Calculated properties

Crystal	Theory	Remark	Segregation energy relative to the most stable site in bulk Au (negative = favourable) [eV]
S grain-boundary diffusion in fcc Au along the Σ5 (310)[001] symmetric tilt boundary	RPBE	the same calculation in r2SCAN missed its lab check	-0.72